DFT results

formula	theory	remark	reaction barrier measured from the adsorbed reactant [eV]
c-C5H5(a) → c-[CCHCHCHCH](a) + H(a) on Ru(10-15)	optB88-vdW//rev-vdW-DF2	the same calculation in rev-vdW-DF2 missed its lab check	0.54
loss of one H atom from adsorbed BHOH to the Mo(321) surface, leaving BOH* and H*	r2SCAN+rVV10//rev-vdW-DF2	the same calculation in rev-vdW-DF2 missed its lab check	0.17